{"formula": "gaseous Mn2(CO)10⁺", "case": "doublet, rearranged, cation of: dimanganese decacarbonyl", "xc": "ωB97X-D3(BJ)", "Mn-Mn distance [Å]": 2.842, "shortest Mn-C distance [Å]": 1.856}